First-principles data

Within PBEsol, HfZr3S8 (P-4m2) is found to have a calculated E_g^dir of 0.793 eV.